DFT results

an O vacancy near the interface of amorphous Al2O3 on β-Ga2O3(-201), 3.4 Å into the amorphous Al2O3 from interface 2, at a site bonded to 3 Al
functional: HISS
remark: one site in one model; one charge is only metastable; a nearby site is lower; a lower state of another sort isn't counted; a lower structure may be missing; the same calculation in HSE06 missed its lab check
charge transition level (CTL) +2/+1 with the β-Ga2O3 VBM set to zero: 5.50 eV